First-principles data

* O'3-NaNiO₂ in #12, (100)-oriented surface, thickness t = 5.0 Å: r²SCAN surface energy γ 1.25 J/m^2
* hexagonal HfTaN₂ in #187, (11-20)-oriented surface, thickness t = 7.6 Å: PET-OMat-S (machine-learned potential) surface energy γ 2.08 J/m^2
* tetragonal LaNiBN in #129, (100)-oriented surface, thickness t = 5.6 Å: PET-OMat-S (machine-learned potential) surface energy γ 1.41 J/m^2
* RhPt in R-3m, (11-20) surface, 9.7 Å film: BLYP (remark: doubtful: it includes the strain energy of another functional's geometry) surface energy γ 1.53 J/m^2